First-principles data

| Crystal | Space group | Case | Theory | Remark | Result |
|---|---|---|---|---|---|
| the gas-phase dissociation Mg(vinyl)Cl⁺ → MgCl + C2H3⁺ | - | - | ωB97M-V//ωB97X-D3(BJ) | not checked against measurements | 0 K dissociation energy 2.58 eV |
| amorphous-phase InGaZnO4 | - | In atom (bonded to 5 O; 2.91 Å from the defect) at interstitial H (charge -1; as a hydroxyl; nearest metals Zn at 2.4 Å, Ga at 2.6 Å, In at 2.6 Å, In at 2.9 Å and Zn at 3.2 Å) | HSE06 on r²SCAN geometries | such values missed their lab check, which had only other elements; a learned potential made the glass; it may ionize in a larger cell; metals trap two of the electrons, and in HSE06 such forms are almost never as stable as charge +1; includes a lasting rearrangement of the glass | nuclear quadrupole interaction constant C_Q(¹¹⁵In) 269 MHz |
| In-Ga-Zn oxide (amorphous, 3:1:1 metal atomic ratio) | - | O atom (bonded to 3 In and 1 Ga; 3.29 Å from the defect) at an O vacancy holding one H (charge +1; as H on metal; the missing O was bonded to 2 In and 2 Zn; nearest metals Zn at 2.0 Å, In at 2.1 Å, In at 2.4 Å, Zn at 2.6 Å and Zn at 3.1 Å) | HSE06 on r²SCAN geometries | such values missed their lab check; a learned potential made the glass; the sign means little, as η is near 1 | ¹⁷O quadrupole coupling constant (C_Q) -1.42 MHz |
| amorphous HfO2 surface with an OH density of 6.7 nm⁻² | - | reaction O-[C6H11]* + Ru(EtCp)2 → O-Ru(EtCp)* + [C6H11]EtCp (Ru(EtCp)2 = bis(ethylcyclopentadienyl)ruthenium) at a full inhibitor layer of 3-hexyne (bound by hexyne + H* → C6H11*; 2.5 per nm²), 1.19 nm² cell | optB88-vdW//r²SCAN+rVV10 | not checked against measurements; an unconfirmed saddle; one patch of a glass that a learned potential made | E_TS relative to the separated reactants 2.56 eV; energy barrier with respect to the adsorbed state 3.54 eV |
| OH-terminated amorphous Al2O3 (7.2 OH nm⁻²) | - | surface O atom (bonded to 2 H and Al; donating an H bond to O; level with the adsorbate-free surface's top heavy atom) beside reacted HCOOH (split into CHO2 (on Al) and H (on O)), coverage 0.90 per nm² | r²SCAN+rVV10 | one small patch, and a learned potential made the glass; the surface is metastable, as it has a lower form; other products may be lower | smallest bond length d(O–H) 0.96 Å; longest O-H bond distance 1.06 Å; internuclear distance of the oxygen-aluminum bond 1.84 Å; H···O distance of the donated hydrogen bond 1.42 Å |
| Br_Se defect in a free-standing GaSe monolayer | - | - | r²SCAN+rVV10+SOC | such values missed their lab check | donor level (+/0) above E_v 1.63 eV; donor level (+/0) below E_c 0.94 eV; absolute (+1/0) transition level (vacuum level = 0) -4.42 eV; acceptor level (0/−) above E_v 1.90 eV; acceptor level (0/−) below E_c 0.67 eV; absolute (0/-1) transition level (vacuum level = 0) -4.16 eV |
| BH2F* → BHF* + H* on Ru(0001) | - | - | harmonic transition-state theory on rev-vdW-DF2 | this method missed its lab check on barriers; a reactant or product has no intact minimum | log10 of the fraction of gas-phase collisions with the surface that lead to reaction at 300 °C 0.0 |
| amorphous indium-gallium oxide (2:1 In:Ga) | - | O atom (bonded to 2 In and 1 Ga; 3.03 Å from the defect) at an O vacancy (charge 0; the missing O was bonded to 2 In and 1 Ga; nearest metals In at 1.7 Å, In at 1.7 Å, Ga at 2.6 Å, Ga at 3.1 Å and Ga at 3.3 Å) | r2SCAN meta-GGA | such values missed their lab check; a learned potential made the glass; it may ionize in a larger cell | ¹⁷O quadrupole coupling constant (C_Q) 5.33 MHz; asymmetry parameter η of the electric field gradient tensor 0.71 |
| amorphous In-Ga-Zn oxide (In:Ga:Zn = 1:3:2) | - | O atom (neighbours Ga at 1.89 Å (which has 5 O), In at 2.09 Å (5 O), In at 2.16 Å (4 O); 2.68 Å from the defect) at an O vacancy (charge +1; the missing O was bonded to 1 In and 2 Ga; nearest metals In at 2.1 Å, Ga at 2.1 Å, Ga at 2.8 Å, Ga at 3.2 Å and Ga at 3.3 Å) | HSE06 on r²SCAN geometries | a learned potential made the glass; it may ionize in a larger cell; this form is never the stable one in HSE06 | spin-up minus spin-down s-electron count in the atomic PAW sphere 0.013 electrons; p-projected spin density integrated over the atomic PAW sphere 0.041 electrons |
| copper (Cu) | Fm-3m | Si_Cu + C_i defect complex, 108-site supercell | RPBE on rescaled r²SCAN geometries | not checked against measurements | binding energy of the lowest-energy configuration found (positive = attractive) 0.181 eV |
| *MoF6 + *SiCl3 → *MoF5 + *SiCl3F on Si-terminated tetragonal-phase MoSi2(112) | - | - | r²SCAN+rVV10//rev-vdW-DF2 | this method puts whole depositions too far uphill | ΔE_rxn (species adsorbed separately) -0.15 eV |
| the gas-phase dissociation InCl3(PH3) → InCl2(PH3) + Cl | - | - | B2GP-PLYP-D3(BJ)//ωB97X-D3(BJ) | not checked against measurements | dissociation energy at 0 K 3.89 eV |